DFT results

| Compound | Space group | Case | Theory | Remark | Result |
|---|---|---|---|---|---|
| Ga2AlBP4 | R3m | -2.25% biaxial strain in the (11-20) plane | HSE | - | calculated electronic band gap 1.44 eV |
| AgLi7O4 | P-43m | - | MACE-MPA-0 (machine-learned potential) | doubtful: the cell and its end members may not have kept one structure | formation energy referenced to the Fm-3m phases of Li2O and Ag2O 73.56 meV atom⁻¹ |